At the r²SCAN level, NiSiP₄ (P2₁/c) shows a shear modulus of 104 GPa and a Young's modulus of 248 GPa.

According to r²SCAN, CsAs₂F₇ (P1̄) has a volume of 19 Å³ per atom.

According to r2SCAN+rVV10, NiMnO₂ (R3̄m) has a calculated least direct gap of 2.09 eV.

At the r2SCAN+U level, CoTiF₈ (Cm) shows a density of 3.33 g/cm³ and an energy above competing phases of 35 meV/atom.